Simulation summary

Mg1 Ni1 O2 (space group I41/amd, no. 141) / HSE06 (remark: not the ground state) / magnetic moment: 0.5 μ_B/atom
mercuric hexafluorosilicate (HgSiF6) (space group R-3, no. 148) / PBEsol+D3 (remark: without LO-TO splitting) / highest phonon wavenumber at q = 0 (without LO–TO splitting): 712 cm-1
calcium fluoride (CaF2) (space group Fm-3m, no. 225) / HSE12 / calculated bandgap: 10.0 eV; vs observed: band gap = 12.0 eV (fluorite)
Sr2AgZn (space group Amm2) / r2SCAN / unit cell dimension a: 4.579 Å / cell length b: 4.613 Å / c-axis lattice parameter: 11.99 Å / crystal density: 4.569 g/cc / average nearest-neighbor distance: 3.035 Å